Computed values

crystal; space group; case; functional; remark; result
monoclinic ScSeS; C2/m; neutral vacancy on the Sc sublattice, 36-site supercell, all Δμ = 0 relative to the elemental phases; PET-OMat-S+D3(BJ) (machine-learned potential); -; energy of formation 6.07 eV
tetragonal Ti4Pd; I4/mmm; -; DFT (r2SCAN); -; mean density of states in a window of roughly ±0.4 eV centred on E_F 1.209 states/eV per atom
orthorhombic CaMgGe; Pnma; (001) surface, t_film = 4.1 Å; DFT (LDA); doubtful: it includes the strain energy of another functional's geometry; E_surf 0.82 J m⁻²
rhombohedral Y2GaTe; R-3m; Sc substitutional on Y, 1 out of 14; DFT-PBEsol; -; mean density of states in a window of roughly ±0.4 eV centred on E_F 0.453 states/eV per atom
tetragonal Cs2UI2Br4; I4/mmm; -; rMS-RPBEl; doubtful: it includes the strain energy of another functional's geometry; formation energy from the elements -1.42 eV per atom
monoclinic Sn3GeSi2; Cm; -; DFT-PBEsol; -; mean density of states in a window of roughly ±0.4 eV centred on E_F 0.096 states/eV per atom
rhombohedral Pd3Te8; R-3; Pt substitutional on Pd, 1 out of 9; rev-vdW-DF2; doubtful: it includes the strain energy of another functional's geometry; ΔE_sub -0.02 eV
cubic MgV4S8; F-43m; (001) surface, t_film = 4.9 Å; HISS; doubtful: it includes the strain energy of another functional's geometry; E_surf 0.19 J m⁻²